Computed values

[DFT (LDA)] RuWN2 (P3m1), (11-20) slab, 8.5 Å slab: vacuum work function = 4.87 eV
[DFT-r2SCAN] Ta3Hf2C5 (I4/mmm): DOS within ~0.4 eV of EF = 0.260 states/eV per atom
[PET-OMAD-S (machine-learned potential)] Pt3Pd2 (C2/m): bulk modulus K = 241 GPa
[DFT-PBEsol] Si6CGe5 (P3m1), vanadium substitutional on Si (site 6 of 6), 1 of 18 replaced: DOS within ~0.4 eV of EF = 0.163 states/eV per atom, DOS spin polarization near EF = 33.58 %, net spin magnetic moment per cell = 1.218 Bohr magnetons, largest local magnetic moment (spin contribution) = 1.138 Bohr magnetons
[PET-MAD-S 1.6 (machine-learned potential)] caesium silver antimony iodide (P4/mmm): mean atomic volume = 44.0 Å^3/atom
[optB88-vdW] laitakarite (Bi4Se3), neutral v_Se (3-fold site), (0001) biaxial strain ε = +0.8%, 28-atom cell, Bi-rich limit (remark: doubtful: it includes the strain energy of another functional's geometry): defect formation energy = 1.10 eV
[r²SCAN+rVV10] Sb4Se3Te3 (P2/m), sheet, 2 layers: ionization energy = 5.06 eV
[PET-OMAD-S (machine-learned potential)] NbWSe4 (P-6m2), neutral v_Se (next to 3 W), 24-atom supercell, elemental reference states (remark: doubtful: it includes the strain energy of another functional's geometry): defect formation energy = 3.62 eV
[DFT-PBE] HfFe2 (Fd-3m), vanadium substitutional on Hf, 1 of 8 replaced (remark: doubtful): DOS within ~0.4 eV of EF = 0.973 states/eV per atom, DOS spin polarization near EF = -14.34 %, net spin magnetic moment per cell = 23.31 Bohr magnetons, largest local magnetic moment (spin contribution) = 1.775 Bohr magnetons
[DFT-HSE06] indium monoarsenide (P3m1), O_As, 1 of 18 replaced: calculated HOMO-LUMO gap = 0.000 eV, largest local magnetic moment (spin contribution) = 0.041 Bohr magnetons
[HSE06@PBE] thortveitite-type magnesium diarsenate, (110) slab, 5.1 Å slab (remark: doubtful: the cells may differ in a second way, such as a distortion that only some of them made, so their differences needn't come from the stated change): calculated Eg = 5.36 eV
[DFT-PBEsol] ordered Mg0.5Zn0.5O (P4/mmm), (110) slab, 6.3 Å slab: conduction band minimum below the vacuum level = 2.99 eV
[DFT-PBE] Li4H3ZnN3 (Imm2), Ga_Zn, 1 of 4 replaced: a-axis lattice constant = 3.684 angstrom, unit-cell edge length b = 10.59 angstrom, length of lattice vector c = 4.795 angstrom, mean distance between the dopant and its 4 nearest neighbours = 2.024 angstrom, change in cell volume per atom = 2.898 %
[DFT (LDA)] InLiO (Cmmm), Pb_In, biaxially strained by -0.8% in the ordered crystal's own (110) plane, 1 out of 8: a-axis lattice constant = 4.112 angstrom, unit-cell edge length b = 4.243 angstrom, length of lattice vector c = 4.388 angstrom, mean distance between the dopant and its 2 nearest neighbours = 2.289 angstrom, change in cell volume per atom = 1.141 %
[DFT-PBEsol] ordered In0.5Ga0.5Sb (Cm), (010) slab, 8.6 Å slab: calculated Eg = 0.00 eV [experiment: bulk In0.5Ga0.5Sb (alloy, F-43m): band gap 0.34 eV]
[MS2] SnPbGe2Si2 (P1): DOS within ~0.4 eV of EF = 0.211 states/eV per atom